According to rVV10, C8H2F4O4 in C2/m (P = 4.5 GPa) has a calculated bandgap energy of 3.8 eV. According to r²SCAN0, C14H10N4O4 in P-1 (uniaxial strain ε = -0.8% along [100]) has a calculated bandgap energy of 5.2 eV. According to DFT (LDA), TaGe in Fm-3m has a calculated bandgap energy of 0.0 eV. According to DFT (LDA), 1T-VS2 in P-3m1 (-1.5% biaxial strain parallel to (10-10), zero out-of-plane strain) has a calculated bandgap energy of 0.0 eV. At the WC level, Nb4MoGa in P4/mcc (using the Hf4MoGa cell parameters) shows a calculated bandgap energy of 0.0 eV. At the hybrid DFT (HSE06) level, Li3NbO4 in I-42m shows a calculated bandgap energy of 7.1 eV. At the DFT-PBEsol level, ordered FeIr2In0.75Ga0.25 in Pm-3m shows a calculated bandgap energy of 0.0 eV. According to PBEsol+DMFT, V2Ta3Mo2C7 in R3m has a calculated bandgap energy of 0.0 eV. At the PBEsol+D3 level, CsNa2P in Fm-3m shows a calculated bandgap energy of 0.9 eV. At the DFT (r2SCAN) level, Cr8Ir in I4/mmm (+3% uniaxial strain along [001], other dimensions held) shows a calculated bandgap energy of 0.0 eV. At the hybrid DFT (HSE06) level, Cu2TiS3 in Cc (using the Cu2SnS3 cell parameters) shows a calculated bandgap energy of 1.4 eV. According to rev-vdW-DF2, Zr2SnS2Se4 in P3m1 has a calculated bandgap energy of 0.1 eV. At the TM level, ordered GaSe0.75S0.25 in P1 (Cm ordered phase, 39% dissimilar pairs) shows a calculated bandgap energy of 1.4 eV. At the hybrid DFT (HSE06) level, ilmenite NiTiO3 (uniaxial strain ε = +1% along [0001]) shows a calculated bandgap energy of 4.1 eV. At the mBJ level, ordered CdGe0.5Si0.5N2 in I-42m shows a calculated bandgap energy of 1.5 eV. At the DFT-PBEsol level, Sr3NiN3 in Cmcm shows a calculated bandgap energy of 0.0 eV. At the hybrid DFT (HSE06) level, SnGe5Se3TeS2 in Cm shows a calculated bandgap energy of 0.3 eV. At the PBEsol+DMFT level, CaPdSn2 in Cmcm (P = 2 GPa) shows a calculated bandgap energy of 0.0 eV. According to DFT (r2SCAN), ordered Pt2CuIn0.5Ga0.5 in P4/mmm (using the Pt4Ag2InGa cell parameters) has a calculated bandgap energy of 0.0 eV. At the HSEsol level, C6H12S2 in P-1 shows a calculated bandgap energy of 3.3 eV. At the optB88-vdW level, ScPtPdCu in Pmmm shows a calculated bandgap energy of 0.0 eV. According to r²SCAN+SOC, Ta5Pd in C2/m has a calculated bandgap energy of 0.0 eV. At the GW (G0W0 from HSE06) level, TiGeO4 in I-4 (using the SiGeO4 cell parameters) shows a calculated bandgap energy of 7.9 eV. According to DFT (r2SCAN), MnFe11Ir4 in Pm-3m (-1.6% biaxial strain parallel to (001)) has a calculated bandgap energy of 0.0 eV. According to HSEsol, hcp Al has a calculated bandgap energy of 0.0 eV. As measured, Al (Fm-3m) has a band gap of 0 eV (a metal, no gap). At the DFT-PBEsol level, ordered MnIr2In0.5Al0.5 in P4/mmm shows a calculated bandgap energy of 0.0 eV. At the DFT-PBEsol level, PbSO3 in P21/m (+3.6% shear strain between [010] and [100]) shows a calculated bandgap energy of 3.3 eV. According to OFR2, In2AlAsSb2 in F222 has a calculated bandgap energy of 0.0 eV. At the sX-LDA level, K5CuBi2 in R-3m shows a calculated bandgap energy of 0.3 eV. According to EV93, GdNi2P2 in I4/mmm (uniaxial strain ε = -0.8% along [100]) has a calculated bandgap energy of 0.0 eV. At the vdW-DF level, Mo3CrAl2C2 in P3m1 shows a calculated bandgap energy of 0.0 eV. According to PBEsol+D3, gamma-SeO2 has a calculated bandgap energy of 3.5 eV.